Calculated properties

Calculations on Cd incorporated on the Fe sublattice (Cd_{Fe}) in Ruddlesden-Popper Fe₂Sr₃O₆ in I4/mmm, #139 (1 in every 8 substituted) with PBEsol (remark: not the ground state) yield an electronic density of states near the Fermi level (within about 0.4 eV) of 0.370 states/eV per atom, a net magnetic moment of the simulation cell (spin only) of 29.29 μ_B and a largest atomic spin magnetic moment of 3.310 μ_B. Calculations on a neutral Co monovacancy (V_{Co}) (next to 8 Co, 2 Ta and 2 Ti) in Co₁₂NbTaTi₂ in P4/mmm, #123 (32-atom supercell) with r²SCAN+rVV10 yield an electronic density of states near the Fermi level (within about 0.4 eV) of 0.700 states/eV per atom, a spin polarisation in the vicinity of the Fermi level of -82.73 %, a net magnetic moment of the simulation cell (spin only) of 17.08 μ_B and a largest atomic spin magnetic moment of 1.457 μ_B. Calculations on Ga₂ScLa in P4/mmm, #123 with revTPSS yield an electronic density of states near the Fermi level (within about 0.4 eV) of 0.603 states/eV per atom. Calculations on Sb substituting for Cu in L10 AuCu in P4/mmm (1 in 16) with HISS yield an electronic density of states near the Fermi level (within about 0.4 eV) of 0.212 states/eV per atom. Calculations on Pb incorporated on the Mg sublattice (Pb_{Mg}) (13-fold site) in GaMg₂ in P-62m, #189 (1 in every 18 substituted) with r²SCAN+rVV10 (remark: doubtful) yield an electronic density of states near the Fermi level (within about 0.4 eV) of 0.310 states/eV per atom. With optPBE-vdW, we obtain for a neutral Mn-on-Cu antisite defect (Mn_{Cu}) in GaCu₂Mn in P4/mmm, #123 (32-atom supercell) an electronic density of states near the Fermi level (within about 0.4 eV) of 0.526 states/eV per atom, a spin polarisation in the vicinity of the Fermi level of -4.37 %, a net magnetic moment of the simulation cell (spin only) of 3.588 μ_B and a largest atomic spin magnetic moment of 3.097 μ_B. Calculations on a neutral Pt monovacancy (V_{Pt}) (7-fold site) in Zn₂Pt₇Ca₃ in C2/m, #12 (36-atom supercell) with rev-vdW-DF2 yield an electronic density of states near the Fermi level (within about 0.4 eV) of 0.497 states/eV per atom. Calculations on a neutral Pd monovacancy (V_{Pd}) in GaPdY₂ in Fm-3m, #225 (32-atom supercell) with r²SCAN+SOC yield an electronic density of states near the Fermi level (within about 0.4 eV) of 0.579 states/eV per atom. With r²SCAN+SOC, we obtain for a neutral Sc monovacancy (V_{Sc}) in Zn₂AgSc in Fm-3m, #225 (32-atom supercell) an electronic density of states near the Fermi level (within about 0.4 eV) of 0.414 states/eV per atom. Calculations on a neutral Pd-on-Bi antisite defect (Pd_{Bi}) (5-fold site) in Sr₂Pd₄GeBi₃ in P-4m2, #115 (30-atom supercell) with HSE06 yield an electronic density of states near the Fermi level (within about 0.4 eV) of 0.439 states/eV per atom. With r²SCAN+rVV10, we obtain for Al₇Ag₄Ca₃ in P-1, #2 an electronic density of states near the Fermi level (within about 0.4 eV) of 0.355 states/eV per atom. Calculations on ordered Sn₀.₅Ge₀.₅Pb₃ in P-42m, #111 with r2SCAN yield an electronic density of states near the Fermi level (within about 0.4 eV) of 0.254 states/eV per atom. With SCAN+rVV10, we obtain for Co incorporated on the Ru sublattice (Co_{Ru}) in Al₆Ru in Cmcm, #63 (1 in every 4 substituted) an electronic density of states near the Fermi level (within about 0.4 eV) of 0.307 states/eV per atom. Calculations on AuPd₃YB in P-31m, #162 with HSE06 yield an electronic density of states near the Fermi level (within about 0.4 eV) of 0.307 states/eV per atom. With r2SCAN, we obtain for Au2GaTe3 in Cc an electronic density of states near the Fermi level (within about 0.4 eV) of 0.369 states/eV per atom. With rVV10, we obtain for Zr₂Hf₃S₈Te₂ in P-3m1, #164 an electronic density of states near the Fermi level (within about 0.4 eV) of 0.239 states/eV per atom.